Simulation summary

When NbCoRh in Cmcm is calculated with DFT-r2SCAN, the elastic constant C11 is 303 GPa, the elastic constant C12 is 165 GPa, the elastic constant C13 is 183 GPa, the elastic constant C22 is 297 GPa, the elastic constant C23 is 161 GPa and the elastic constant C33 is 271 GPa.